With r2SCAN+rVV10 shifted to the HSE06 gap, we obtain for monoclinic NpSc$_2$Ag$_2$Se$_6$ in C2/m, monoclinic a theoretical blueshift of the absorption onset from the bandgap of 0.20 eV, an absorption threshold for vertical transitions at α = 10 μm⁻¹ of 2.49 eV, an α$_{direct}$ at λ = 589 nm of 2.3 per μm and an ideal solar cell efficiency η (thickness L = 0.5 μm, direct absorption) of 22.3 %.

Calculations on Tl3PaGe2Te6 in C2/m with r2SCAN+rVV10 shifted to the HSE06 gap yield a theoretical blueshift of the absorption onset from the bandgap of 0.65 eV, an absorption threshold for vertical transitions at α = 10 μm⁻¹ of 1.99 eV, an α$_{direct}$ at λ = 589 nm of 20 per μm and an ideal solar cell efficiency η (thickness L = 0.5 μm, direct absorption) of 16.0 %.

Calculations on tetragonal Bi$_2$Se$_2$Cl$_7$ in P4/n, tetragonal with r2SCAN+rVV10 shifted to the HSE06 gap yield a theoretical blueshift of the absorption onset from the bandgap of 0.06 eV, an absorption threshold for vertical transitions at α = 10 μm⁻¹ of 2.27 eV, an α$_{direct}$ at λ = 589 nm of 0.00 per μm and an ideal solar cell efficiency η (thickness L = 0.5 μm, direct absorption) of 16.9 %.

Calculations on BaRu2O6 in P-31m with r2SCAN shifted to the HSE06 gap yield a theoretical blueshift of the absorption onset from the bandgap of 0.17 eV, an absorption threshold for vertical transitions at α = 10 μm⁻¹ of 2.74 eV, an α$_{direct}$ at λ = 589 nm of 0.00 per μm and an ideal solar cell efficiency η (thickness L = 0.5 μm, direct absorption) of 13.7 %.

With r2SCAN+rVV10 shifted to the HSE06 gap, we obtain for orthorhombic Tl$_5$AsS$_4$Cl$_2$ in Amm2, orthorhombic a theoretical blueshift of the absorption onset from the bandgap of 0.23 eV, an absorption threshold for vertical transitions at α = 10 μm⁻¹ of 2.48 eV, an α$_{direct}$ at λ = 589 nm of 0.18 per μm and an ideal solar cell efficiency η (thickness L = 0.5 μm, direct absorption) of 17.2 %.

With r2SCAN+U shifted to the HSE06 gap, we obtain for monoclinic MoLaSr$_2$O$_6$ in P2$_1$/c, monoclinic a theoretical blueshift of the absorption onset from the bandgap of 0.46 eV, an absorption threshold for vertical transitions at α = 10 μm⁻¹ of 3.29 eV, an α$_{direct}$ at λ = 589 nm of 0.86 per μm and an ideal solar cell efficiency η (thickness L = 0.5 μm, direct absorption) of 11.4 %.

Calculations on monoclinic Tc$_2$La$_5$O$_{12}$ in C2/m, monoclinic with r2SCAN shifted to the HSE06 gap yield a theoretical blueshift of the absorption onset from the bandgap of 0.07 eV, an absorption threshold for vertical transitions at α = 10 μm⁻¹ of 0.73 eV, an α$_{direct}$ at λ = 589 nm of 0.75 per μm and an ideal solar cell efficiency η (thickness L = 0.5 μm, direct absorption) of 7.3 %.

Calculations on CeCuNTe in P4/nmm with r2SCAN shifted to the HSE06 gap yield a theoretical blueshift of the absorption onset from the bandgap of 0.05 eV, an absorption threshold for vertical transitions at α = 10 μm⁻¹ of 1.13 eV, an α$_{direct}$ at λ = 589 nm of 48 per μm and an ideal solar cell efficiency η (thickness L = 0.5 μm, direct absorption) of 25.3 %.

Calculations on orthorhombic ScSr$_3$As$_3$ in Cmce, orthorhombic with r2SCAN+rVV10 shifted to the HSE06 gap yield a theoretical blueshift of the absorption onset from the bandgap of 0.19 eV, an absorption threshold for vertical transitions at α = 10 μm⁻¹ of 2.57 eV, an α$_{direct}$ at λ = 589 nm of 0.75 per μm and an ideal solar cell efficiency η (thickness L = 0.5 μm, direct absorption) of 18.7 %.

With r2SCAN+rVV10 shifted to the HSE06 gap, we obtain for TeSe2 in P2 a theoretical blueshift of the absorption onset from the bandgap of 0.17 eV, an absorption threshold for vertical transitions at α = 10 μm⁻¹ of 1.35 eV, an α$_{direct}$ at λ = 589 nm of 19 per μm and an ideal solar cell efficiency η (thickness L = 0.5 μm, direct absorption) of 24.5 %.

Calculations on orthorhombic Bi$_2$CdCaK$_2$ in Ibam, orthorhombic with r2SCAN shifted to the HSE06 gap + spin-orbit coupling yield a theoretical blueshift of the absorption onset from the bandgap of 0.17 eV, an absorption threshold for vertical transitions at α = 10 μm⁻¹ of 1.48 eV, an α$_{direct}$ at λ = 589 nm of 24 per μm and an ideal solar cell efficiency η (thickness L = 0.5 μm, direct absorption) of 16.8 %.

Calculations on monoclinic C$_{14}$H$_4$N$_4$O$_2$S$_2$ in P2$_1$/c, monoclinic with r2SCAN+rVV10 shifted to the HSE06 gap yield a theoretical blueshift of the absorption onset from the bandgap of 0.50 eV, an absorption threshold for vertical transitions at α = 10 μm⁻¹ of 2.69 eV, an α$_{direct}$ at λ = 589 nm of 0.00 per μm and an ideal solar cell efficiency η (thickness L = 0.5 μm, direct absorption) of 12.2 %.